Simulation summary

Crystal & Symmetry & Functional & Eg(rock salt) − Eg(starting phase) at the DFT level [eV] & Relative volume change on going to the rocksalt phase [%] \\
\hline
wurtzite CdO & P63mc & the relaxation of a second structure type (r2SCAN) & -0.08 & -19.8 \\